* GaAl2PAs2 (I-4m2, tetragonal): PET-MAD-S 1.6 (machine-learned potential) V/N 22 Å3/atom
* FePt2Ni (C2/m): hybrid DFT (HSE06) V/N 14 Å3/atom
* TeS (P1, triclinic), -1% biaxial strain in the (001) plane: PET-OMat-S+D3(BJ) (machine-learned potential) V/N 26 Å3/atom
* ordered In0.25Ga0.5Al0.25As (Amm2, orthorhombic): hybrid DFT (HSE06) V/N 24 Å3/atom